With HSE06, we obtain for Y2Co4Si3P (P4mm) (remark: doubtful: it includes the strain energy of another functional's geometry) an E_form of -0.80 eV/atom.